Simulation summary

BaSrTiNbO6 (F-43m), on the lattice of BaSrHfNbO6 by r2SCAN meta-GGA => density of states within about 0.2 eV of the Fermi energy 0.236 states/eV per atom
CrNbF₆ (chromium niobium fluoride) (I4/mmm), under biaxial strain of +4.5% in the (001) plane, other dimensions fixed by r2SCAN meta-GGA => highest spin moment of any atom 3.764 μ_B, elastic strain energy 45.36 meV per atom, average in-plane normal stress (+ tensile, − compressive) 8.831 GPa
CaMg₂As₂ (calcium magnesium arsenide) (P3̄m1) by DFT (PBEsol) => theoretical band-gap energy 1.1 eV
FeLiO₈S₂ (C2/m), under 2 GPa pressure by DFT (PBEsol) => net magnetization 0.4 Bohr magnetons per atom
Co4CrSbO8 (C2/m) by r2SCAN meta-GGA => highest spin moment of any atom 2.850 μ_B
AsCa₃Sb (Pmm2), +2% biaxial strain parallel to (001) by B3LYP => theoretical smallest direct gap 1.782 eV
Li2VNbO6 (Fm-3m) by DFT (PBEsol) => mean atomic volume 11 A^3/atom
Cu2HgPbTe4 (I-42m) by PET-MAD-S 1.6 (machine-learned potential) => mean atomic volume 31 A^3/atom